Ti<sub>3</sub>Pt<sub>2</sub>NiGe<sub>3</sub> [Imm2] by r²SCAN => harmonic mean of the directional hole effective masses 0.753 m₀
beta-tridymite SiO<sub>2</sub> [P6<sub>3</sub>/mmc] by GGA-PBEsol (remark: doubtful) => harmonic mean of the directional hole effective masses 1.456 m₀
AgCuAl<sub>2</sub>S<sub>4</sub> [I-42m] by r2SCAN+D3(BJ)-ATM => harmonic mean of the directional hole effective masses 0.704 m₀
ScGa<sub>2</sub>AlN<sub>4</sub> [Pm] by rSCAN (remark: doubtful) => harmonic mean of the directional hole effective masses 0.659 m₀
Sr<sub>3</sub>PbGe<sub>2</sub>Se<sub>8</sub> [C2] by r²SCAN => harmonic mean of the directional hole effective masses 0.916 m₀, mixing energy relative to Sr<sub>2</sub>GeSe<sub>4</sub> and Pb<sub>2</sub>GeSe<sub>4</sub> in the Ama2 structure 1.254 meV per atom
Sc<sub>2</sub>MoO<sub>6</sub> [P4<sub>2</sub>/mnm] by GGA-PBEsol => harmonic mean of the directional hole effective masses 2.264 m₀, Voigt–Reuss–Hill shear modulus 84.05 GPa, Young's modulus (Voigt–Reuss–Hill average) 220.1 GPa, elastic constant C<sub>11</sub> 238.2 GPa, elastic constant C<sub>12</sub> 175.2 GPa
Sr2CaBN3 [P4/mmm] by r²SCAN (remark: doubtful) => harmonic mean of the directional hole effective masses 0.671 m₀
MgZnSi<sub>2</sub>O<sub>6</sub> [C2/c] by r2SCAN+rVV10 => harmonic mean of the directional hole effective masses 4.457 m₀
ScTaO<sub>4</sub> [P2/m] by r2SCAN+D3(BJ) (remark: doubtful) => harmonic mean of the directional hole effective masses 2.341 m₀
SiSbSe<sub>3</sub> [R-3] by r2SCAN+D3(BJ) => harmonic mean of the directional hole effective masses 0.582 m₀
AlGeO<sub>3</sub> [P-31m] by TASK => harmonic mean of the directional hole effective masses 0.716 m₀
BaAl<sub>2</sub>Ti<sub>2</sub>O<sub>8</sub> [P-3] by r2SCAN+D3(BJ) (remark: doubtful) => harmonic mean of the directional hole effective masses 3.780 m₀
B<sub>3</sub>AlNAs<sub>3</sub> [Amm2] by GFN1-xTB (tight binding) => harmonic mean of the directional hole effective masses 0.244 m₀, Voigt–Reuss–Hill shear modulus 93.70 GPa, Young's modulus (Voigt–Reuss–Hill average) 230.0 GPa, highest zone-center phonon frequency of the computed cell 755.5 cm⁻¹, ν (Hill average) 0.227, longitudinal wave velocity of the polycrystalline aggregate 7.393 km s⁻¹
CaBiO<sub>2</sub>I [Cmcm] by GGA-PBEsol (remark: doubtful) => harmonic mean of the directional hole effective masses 0.834 m₀
MgZnSe<sub>2</sub> [Pmn2<sub>1</sub>] by HLE17 (remark: doubtful) => harmonic mean of the directional hole effective masses 0.518 m₀
CsVCl<sub>6</sub> [F-43m] by LDA (remark: doubtful) => harmonic mean of the directional hole effective masses 2.959 m₀
TiBr<sub>2</sub> [Cm] by r2SCAN+D3(BJ) (remark: doubtful) => harmonic mean of the directional hole effective masses 0.859 m₀
Cd8TeSe4S3 [Cm] by HSE => harmonic mean of the directional hole effective masses 0.358 m₀, mixing energy relative to Cd<sub>2</sub>SeS and Cd<sub>2</sub>TeSe in the Pmc21 structure 11.37 meV per atom
PbAt2 [R-3m], sheet, 2 layers by GGA-PBEsol => harmonic mean of the directional hole effective masses 1.016 m₀
Cu<sub>2</sub>HgSiS<sub>2</sub>Se<sub>2</sub> [Fmm2] by r2SCAN+SOC => harmonic mean of the directional hole effective masses 0.402 m₀
SnPtO4 [C2/m] by sX-LDA (remark: doubtful) => harmonic mean of the directional hole effective masses 1.926 m₀
AgBS<sub>2</sub> [I-42d] by HLE17 => harmonic mean of the directional hole effective masses 1.014 m₀
NaBaAgSnSe<sub>4</sub> [I-4] by mBEEF => harmonic mean of the directional hole effective masses 0.959 m₀
KCrSeTe [R3m] by GGA-PBEsol => harmonic mean of the directional hole effective masses 0.281 m₀, Voigt–Reuss–Hill shear modulus 24.62 GPa, Young's modulus (Voigt–Reuss–Hill average) 61.88 GPa, elastic constant C<sub>11</sub> 84.65 GPa, elastic constant C<sub>12</sub> 22.90 GPa, elastic constant C<sub>13</sub> 25.09 GPa